First-principles data

- InGa$_2$Al$_3$Sb$_6$ (Cm), neutral $\mathrm{In_{Ga}}$ (site 2 of 2), simulation box of 36 atoms: DFT (r2SCAN) mean outward NN displacement Δr around the defect 0.130 angstrom, maximum host-atom displacement 0.143 angstrom
- Sc5CN4 (I4/m), (110) surface, 10.1 Å film: hybrid DFT (HSE06) (remark: doubtful) work function 3.99 eV
- RbH2OF (Pnma), (010) surface, 4.1 Å film: vdW-DF3-opt2 (remark: doubtful: the cells may differ in a second way, such as a distortion that only some of them made, so their differences needn't come from the stated change) ionization potential 6.25 eV
- NaCu$_2$H$_2$Se$_2$O$_{10}$ (C2/m): hybrid DFT (HSE06) (remark: doubtful) calculated max. energy gap near E$_F$ 1.676 eV